Simulation summary

Task: estimate the CHGNet 0.3.0 (machine-learned potential) result for V2TaNbO8 (P-4m2) (2 + 2 superlattice).
Answer: mean atomic volume 12.8 Å3/atom

Task: estimate the DFT-PBE result for In2AlGaAsSb3 (Pm) (2 + 2 superlattice).
Answer: mean atomic volume 31.4 Å3/atom

Q: What does PBE+D3(BJ) give for PtPdSe4 (P2/m)?
A: The mean atomic volume is 19.5 Å3/atom.

Task: estimate the GFN1-xTB (tight binding) result for NbWSSe3 (Pmm2).
Answer: mean atomic volume 17.7 Å3/atom